WTaAs2 (space group Pmm2) (uniaxially strained by -1.5% along [001]) was studied in LDA, where its mean density of states in a window of roughly ±0.2 eV centred on EF equals 0.387 states/eV per atom and its ⟨vF⟩ equals 4.773 10⁵ m/s.
GeGa2Te4 (space group R3m) ((0001) plane strained biaxially by +1.6%) was studied in rev-vdW-DF2, where its mean density of states in a window of roughly ±0.2 eV centred on EF equals 0.292 states/eV per atom, its E_strain equals 3.656 meV per atom and its ⟨σ∥⟩ (tension positive) equals 1.292 GPa.
Within WC, ordered Mg0.5Cd0.5S (space group P3m1) (under an applied pressure of 4 GPa) is found to have an average volume per atom of 22 A^3/atom.
Within PBE, Ni4Pd8PtCo3 (space group R3m) is found to have a mean density of states in a window of roughly ±0.4 eV centred on EF of 1.328 states/eV per atom, a spin polarisation near the Fermi level of -54.86 % and a largest local spin magnetic moment μ_spin of 1.954 μ_B.